## tetragonal PdRhSc₂ (space group P4/mmm, no. 123), nickel at the palladium position, 1 in 8
DFT-PBEsol results
N(E) within ~0.4 eV of EF: 0.611 states/eV per atom

## triclinic GaTi (space group P1̄, no. 2), neutral hydrogen interstitial, 32-atom cell, Ti-rich
hybrid DFT (HSE06) results
remark: doubtful: it includes the strain energy of another functional's geometry
E_form: -0.59 eV

## corundum-type titanium sesquioxide, manganese at the titanium position, 1 in 16
HSE12s results
remark: doubtful: the cells may be in different spin or electronic states, so their differences needn't come from the stated change
N(E) within ~0.4 eV of EF: 0.000 states/eV per atom

## modified-fluorite ruthenium oxide, phosphorus at the oxygen position, 1 in 32
HLE17 results
N(E) within ~0.4 eV of EF: 0.608 states/eV per atom

## Pb2CdS3 (space group Cmcm), (001) surface, 11.7 Å film
r2SCAN+SOC results
ionization energy: 4.75 eV

## Y3NiCu2Al3 (space group P-62m)
DFT-PBEsol results
N(E) within ~0.2 eV of EF: 0.787 states/eV per atom

## monoclinic ordered Sn₀.₁₈₇₅Ge₀.₈₁₂₅ (space group Cm, no. 8), neutral germanium vacancy (site 7 of 13), 48-atom cell, Sn-rich
DFT (LDA) results
remark: doubtful: it includes the strain energy of another functional's geometry
E_form: 2.57 eV

## FrNa2P (space group Pmmn), (100) surface, 9.9 Å film
hybrid DFT (HSE06) results
calculated Eg (direct): 0.743 eV

## cubic plutonium(IV) oxide (space group Fm3̄m, no. 225)
hybrid DFT (HSE06) results
max. atomic spin moment ms: 3.728 μ_B

## orthorhombic ordered CdS₀.₂₅Te₀.₇₅ (space group Pmm2, no. 25), chlorine at the sulfur position, 1 in 4
AM05 results
remark: doubtful: it includes the strain energy of another functional's geometry
substitution energy: 0.43 eV

## orthorhombic Hg₂Pd₂La (space group Fmmm, no. 69)
MACE-MPA-0 (machine-learned potential) results
C11: 72.86 GPa
C12: 76.53 GPa
C13: 55.70 GPa
C33: 87.28 GPa
C44: 7.04 GPa

## Sc3In3AlN7 (space group R3m), neutral Al-on-Sc antisite (site 3 of 3), 42-atom cell, from the pure elements
PET-MAD-S 1.6 (machine-learned potential) results
E_form: 2.23 eV

## monoclinic PtLa₂Si₂ (space group C2/m, no. 12)
DFT (r2SCAN) results
unit-cell edge length a: 11.24 angstrom
b: 4.321 angstrom
c: 11.03 angstrom

## orthorhombic trititanium aluminide (space group Pmmn, no. 59), (001) surface, 10.1 Å film
DFT (r2SCAN) results
calculated E_gap: 0.00 eV
measured: bulk Ti3Al (P63/mmc): band gap 0 eV (metallic, no gap)

## orthorhombic CsO₂Cl (space group Cmcm, no. 63), (100) surface, 9.7 Å film
hybrid DFT (HSE06) results
ionization energy: 5.82 eV

## Ti2In2P (space group R-3m)
SOGGA11 results
N(E) within ~0.4 eV of EF: 0.703 states/eV per atom

## trigonal Au₇Cu₂ (space group P3̄1m, no. 162)
rMS-RPBEl results
calculated E_gap: 0.00 eV

## rhombohedral SnSb₂Te₄ (space group R3̄m, no. 166), lithium at the tin position, 1 in 4
hybrid DFT (HSE06) results
remark: doubtful: it includes the strain energy of another functional's geometry
substitution energy: -1.02 eV

## monoclinic Sn₆S₂SeTe₃ (space group C2/m, no. 12), (010) surface, 19.3 Å film
BEEF-vdW results
remark: doubtful: it includes the strain energy of another functional's geometry
specific surface energy: 0.26 J/m2

## cubic AlZnAgSc (space group F4̄3m, no. 216)
DFT-PBEsol results
N(E) within ~0.2 eV of EF: 0.302 states/eV per atom
average electron speed at the Fermi level: 7.931 10⁵ m/s
arithmetic mean of the Voigt and Reuss shear moduli: 37.67 GPa
Hill-averaged Young's modulus: 100.5 GPa
C11: 124.1 GPa
C12: 88.87 GPa

## orthorhombic NiHoGe₂ (space group Cmcm, no. 63)
TASK results
net magnetization: 0.92 Bohr magnetons per atom

## tetragonal silicon dioxide (space group I4̄2d, no. 122), iron at the silicon position, 12.5% Fe
r2SCANh results
calculated maximum gap around the Fermi energy: 2.312 eV
calculated ε(lowest unoccupied) − ε(highest occupied): 1.871 eV
M_tot per cell: 4 μ_B
max. atomic spin moment ms: 3.187 μ_B
measured: undoped SiO2 (quartz, P3121): band gap 9.0 eV (approximate)

## orthorhombic CdAg₂GeTe₄ (space group Fmm2, no. 42)
DFT (r2SCAN) results
atomic volume: 32.1 A^3/atom

## Sc3Ru3Ge2Si (space group P-62m), (10-10) surface, 12.0 Å film
DFT (r2SCAN) results
average nearest-neighbor distance ⟨dNN⟩: 2.554 angstrom
slab thickness between the outermost nuclei: 10.58 angstrom
smallest interatomic separation: 2.382 angstrom